At the DFT (r2SCAN) level, Co2SrBaO6 in P4/mmm, No. 123 shows a formation enthalpy of -1.90 eV per atom.
At the r2SCAN+rVV10 level, SnRhCsO4 in Pmmn, No. 59 shows a formation enthalpy of -1.61 eV per atom.